Simulation summary

crystal & symmetry & system & theory & remark & highest zone-center phonon frequency [cm-1] \\
\hline
GaIn$_{4}$P$_{3}$Sb$_{2}$ & R3m & biaxial ε$_{∥}$ = +1.6%, (11$\bar{2}$0) plane & PET-OMAD-S (machine-learned potential) & without LO-TO splitting & 305 \\